formula, symmetry, system, method, remark, result, lab value
NiTi, -, "(010)-oriented slab, thickness ≈ 10 Å", rev-vdW-DF2, -, density of electronic states g(E) within roughly 0.2 eV on either side of the Fermi level 1.027 states/eV per atom, -
2H-silver, -, "(0001) surface plane, 14.5-Å-thick slab", SCC-DFTB (tight binding), -, specific surface energy 1.07 J m-2, Ag (Fm-3m): mean surface energy 1.12 J/m² (polycrystal)
monoclinic Bi3Sb3Se2STe6, "Cm, monoclinic", -, MACE-MPA-0+D3(BJ) (machine-learned potential), -, volume per atom 30.7 A^3/atom, -
cubic copper, "Fm-3m, cubic", "(111) surface plane, 16.5-Å-thick slab", DFT-LDA, doubtful: it includes the strain energy of another functional's geometry, specific surface energy 1.75 J m-2, "Cu (fcc, Fm-3m): mean surface energy 1.7 J/m²"
rock salt calcium selenide, "Fm-3m, cubic", -, HSE06@PBE, -, calculated minimum vertical band gap 4.181 eV, "smallest direct gap 4.9 eV (NaCl type, single crystal, 2 K, direct gap at X point)"
tetragonal GaAlN2, "P4/mmm, tetragonal", "point defect V_Ga⁰, biaxially strained by +0.8% in the (001) plane, cell of 32 atoms", r²SCAN+D3(BJ), -, maximum atom-resolved spin moment 0.201 Bohr magnetons, -
TaMoS3Se, P3m1, "neutral Se-on-Mo antisite, 24-atom cell, from the pure elements", DFT (PBE), doubtful: it includes the strain energy of another functional's geometry, formation energy E_f 6.01 eV, -
tetragonal Ca2SnGe2, "P4/mbm, tetragonal", "point defect Sb_Ge, with 12.5% antimony", r2SCAN meta-GGA, -, density of electronic states g(E) within roughly 0.4 eV on either side of the Fermi level 0.325 states/eV per atom, -
trigonal In2GaSb3, "P3m1, trigonal", "(11-20) surface plane, 9.0-Å-thick slab", PBE+D3(BJ), doubtful: it includes the strain energy of another functional's geometry, specific surface energy 0.54 J m-2, -
hexagonal silica, "P6322, hexagonal", "point defect Sn_Si, site fraction 1/12", PET-OMat-S (machine-learned potential), -, substitutional energy 4.72 eV, -
WMo, Pmm2, "(010) surface, 11.1 Å film", PET-OMAD-S (machine-learned potential), -, specific surface energy 3.26 J m-2, -
GaSe, P63/mmc, "(11-20) surface, 9.6 Å film", r2SCAN meta-GGA, doubtful, density of electronic states g(E) within roughly 0.4 eV on either side of the Fermi level 0.283 states/eV per atom, -
InGaSeTe, R3m, "sheet, 3 layers", SCAN, doubtful, electron affinity χ 3.62 eV, -
monoclinic MgPb3I8, "P2/m, monoclinic", "two-dimensional crystal, 1 monolayer", PBE+D3(BJ), -, energy of cleavage 0.20 J m-2, -
rhombohedral CdHgSSe, "R3m, rhombohedral", -, DFT (PBE), -, unit-cell edge length a 4.318 Å; lattice constant c 21.11 Å, -
hexagonal Y2O2S, P-3m1, "(11-20) surface, 5.6 Å film", DFT (PBEsol), -, electron affinity χ 2.14 eV, -
wurtzite aluminum nitride, "P63mc, hexagonal", "(10-10) surface plane, 10.8-Å-thick slab", DFT (PBE), -, ionization potential 5.64 eV, "AlN (P63mc): ionisation energy 9.5 eV (air-exposed epitaxial film, unchanged after sputter and anneal, synchrotron ARUPS)"
CdZn4S4Te, R3m, -, PET-OMAD-S+D3(BJ) (machine-learned potential), -, lowest ω_opt(Γ) (< 0 if imaginary) 27.99 cm^-1, -
Ti2NbAl3, P-3m1, "(10-10) surface, 15.6 Å film", DFT (PBEsol), -, average nearest-neighbour interatomic distance 2.653 Å; film thickness measured between the outermost atomic centers 14.48 Å; shortest interatomic distance d_min 2.594 Å, -
orthorhombic WIrO4, "Cmmm, orthorhombic", "(100) surface plane, 9.8-Å-thick slab", DFT (PBE), -, density of electronic states g(E) within roughly 0.2 eV on either side of the Fermi level 0.583 states/eV per atom, -
tetragonal silicon disulfide, -, "(110) surface plane, 7.6-Å-thick slab", DFT (PBE), -, calculated bandgap energy 2.35 eV, -
tetragonal Rb2CaCdCl6, "P4/mmm, tetragonal", -, DFT-LDA, -, volume per atom 27.4 A^3/atom, -
vanadium dioxide, -, "(100)-oriented slab, thickness ≈ 9 Å", AM05, -, net magnetization 0.33 Bohr magnetons per atom, -
rhombohedral LaY4N5, "R-3m, rhombohedral", -, PET-OMAD-S (machine-learned potential), -, volume per atom 15.0 A^3/atom, -
monoclinic Nb6C5, -, "(110) surface plane, 9.0-Å-thick slab", MACE-MPA-0 (machine-learned potential), -, specific surface energy 2.27 J m-2, -
TlPb, -, "(11-20)-oriented slab, thickness ≈ 10 Å, indexed as {110} in the underlying cubic cell, Sn substituted for the outermost Pb", DFT (PBE), -, work function Φ 3.66 eV, -
orthorhombic Si6C5Ge, "Pmm2, orthorhombic", -, r²SCAN+rVV10, -, density of electronic states g(E) within roughly 0.4 eV on either side of the Fermi level 0.077 states/eV per atom, -
rhombohedral RuCu4Al10, "R-3m, rhombohedral", "point defect Cd_Al (site 5 of 5), with 3.33% cadmium", DFT (PBE), -, density of electronic states g(E) within roughly 0.4 eV on either side of the Fermi level 0.346 states/eV per atom, -
In2GaN3, P3m1, "(11-20) surface, 3.4 Å film", DFT (PBEsol), -, electron affinity χ 4.21 eV, -
trigonal MgZnO2, "P3m1, trigonal", "point defect Br_O (site 6 of 6), site fraction 1/18", DFT (PBEsol), -, unit-cell edge length a 3.302 Å; lattice constant c 15.81 Å; average of the 4 shortest interatomic distances from the doping site 2.520 Å; relative change in mean atomic volume 4.872 %, -
orthorhombic sodium metasilicate, "Cmc21, orthorhombic", "point defect P_O (4-fold site), site fraction 1/18", DFT-LDA, -, substitutional energy 7.74 eV, -
cubic NiAg3, "Pm-3m, cubic", -, PET-OMat-S (machine-learned potential), -, volume per atom 16.0 A^3/atom, -